1. BeSiSbP(221) slab in #9: r2SCAN (remark: may be polar) surface energy 1.00 J/m²
2. β-elemental gallium(041) slab: r2SCAN work function 4.27 eV [experiment: Ga (Cmce): work function 4.36 eV]